Computed values

CaPtSiO5 (space group C2/c), neutral vacant oxygen site
functional: r²SCAN with the RPA's correction
energy of a vacancy of O with the RPA's correction: 2.09 eV

Zn2As2O7 (space group C2/c), neutral vacant oxygen site
functional: r²SCAN with the RPA's correction
energy of a vacancy of O with the RPA's correction: 2.36 eV